When In5GaP4Sb2 in Cm (-0.8% biaxial strain in the (001) plane) is calculated with PET-OMat-S (machine-learned potential), the E_strained − E_unstrained is 0.937 meV per atom and the average in-plane stress (tensile positive) is -0.681 GPa.
We ran PET-OMat-S (machine-learned potential) on TiPdNi4 in F-43m and found that its polycrystalline shear modulus in the Voigt-Reuss-Hill approximation is 91.39 GPa, its VRH-averaged elastic modulus E is 236.0 GPa, its c11 is 297.8 GPa, its c12 is 133.8 GPa, its c44 is 98.28 GPa and its Voigt-Reuss-Hill Poisson ratio ν_VRH is 0.291.
We ran r2SCAN+rVV10 on TaCu in P4/nmm, tetragonal and found that its N(E) within ~0.2 eV of EF is 0.731 states/eV per atom and its mean magnitude of the group velocity on the Fermi surface is 4.667 10⁵ m/s.
We ran SevenNet-0 (machine-learned potential) on RuNi3Al4 in P4/mmm, tetragonal and found that its bulk modulus B is 179 GPa.
We ran PET-OMat-S (machine-learned potential) on Ti2Mn2Pt2AlGe in P-4m2, tetragonal (remark: without LO-TO splitting) and found that its ω_max(Γ) is 364 cm^-1.
We ran HSE on BaSr3O3 in Imm2, orthorhombic and found that its atomic volume is 27.7 A^3/atom.
We ran r²SCAN on AsS in C2/c, monoclinic (remark: doubtful) and found that its electron band mass is 0.66 m_0.
When a sheet of WMoS3Se (-2% uniaxial strain in its plane, at right angles to a shortest lattice vector) is calculated with GFN1-xTB (tight binding), the reciprocal of the direction-averaged inverse hole effective mass is 0.854 m_0, the E_strained − E_unstrained is 3.719 meV per atom and the uniaxial stress as force per unit width (positive for tension) is -1.993 N/m.
When MgHg3S4 in R3m is calculated with BLYP+D3(BJ), the enthalpy of formation is -0.73 eV atom⁻¹.
When Li2CrBr4 in C2/m (on the lattice of Li2CrCl4) is calculated with GGA-PBEsol, the total magnetic moment per atom is 0.00 μ_B/atom.
We ran SevenNet-0 (machine-learned potential) on VPt3S8 in C2/m, monoclinic (remark: doubtful: it includes the strain energy of another functional's geometry) and found that its enthalpy of formation is -0.44 eV atom⁻¹.
We ran MS-B86bl on Bi2S2Se in Immm and found that its reciprocal of the direction-averaged inverse hole effective mass is 0.244 m_0.
We ran HSE12s on CoAl2SO8 in Cmmm, orthorhombic ((001) in-plane biaxial strain of +1.6%) and found that its total magnetic moment per atom is 0.08 μ_B/atom.
When ZrSn2PtSe8 in P2/m, monoclinic is calculated with PET-OMat-S+D3(BJ) (machine-learned potential), the lowest optical-branch frequency at the BZ center (negative for an imaginary mode) is -75.00 cm^-1.
We ran vdW-DF2 on Ti2Ir in I4/mcm, tetragonal (constrained to the Zr2Ir lattice) and found that its N(E) within ~0.2 eV of EF is 1.329 states/eV per atom.
When Li10Zn4O9 in P4_2/nmc, tetragonal ((001) in-plane biaxial strain of +0.5%) is calculated with r2SCAN+D3(BJ)-ATM, the electron band mass is 0.53 m_0.